DFT results

r2SCAN+rVV10 predicts that a surface Si atom (bonded to 4 Ti and 2 Si, and to Sn of the adsorbate; level with the adsorbate-free surface's top heavy atom) beside intact adsorbed Sn(NMe2)4 on clean (001)-oriented C54 TiSi$_2$ surface (adsorbed at an areal density of 0.64/nm²) (remark: the thin slab distorts; the surface is metastable, as it has a lower form; partly dissociated, with a bond stretched by over 18%; at best metastable, as a reacted form is lower) has a distance from Si to its nearest bonded Ti neighbour of 2.55 Å, a Si-Ti bond length (max) of 2.94 Å, a minimum bond distance r$_{min}$(Si–Si) of 2.60 Å, a largest bonded Si–Si distance of 2.62 Å and a d(Si–Sn_ads) of 2.79 Å.